Compound, Space group, System, Method, "Nanoparticle formation energy ΔEf at a size of 5 nm, using slab models relaxed only with a machine-learned interatomic potential [eV atom⁻¹]"
Ge9O17, "P2_1, #4", -, "r2SCAN, with faces that a learned potential relaxed and DFT didn't", -1.660
Ni2FeO2(BO3), "Pbam, #55", -, "r2SCAN+U, with faces that a learned potential relaxed and DFT didn't", -1.678
Fe4Co2GaBi2, "Cmcm, #63", -, "r2SCAN, with faces that a learned potential relaxed and DFT didn't", 0.270
Zr8Al, "I4/mmm, #139", face: (0 0 1), "r2SCAN, with faces that a learned potential relaxed and DFT didn't", 0.238
δ-LiV2O5, -, -, "r2SCAN, with faces that a learned potential relaxed and DFT didn't", -2.485
YAlO3, Pnma, -, "r2SCAN, with faces that a learned potential relaxed and DFT didn't", -3.487
TlV3O8, "P2_1/m, #11", -, "r2SCAN, with faces that a learned potential relaxed and DFT didn't", -2.288
Ba2ZnS3, "Pnma, #62", -, "r2SCAN, with faces that a learned potential relaxed and DFT didn't", -1.825